Simulation summary

Crystal, Case, Method, Remark, Segregation energy relative to the slab center (negative = favorable) [eV per Ti]
polar o-phase (Pca21) ZrO₂ (010) film with 6 layers of metal ions and vacuum on both sides, "P ∥ c, bare 2×1 surface cell (54 Å²), 1 Ti_Zr in the outermost cation layer", PBEsol on r2SCAN+rVV10 geometries, the same calculation in r2SCAN+rVV10 missed its lab check, -0.559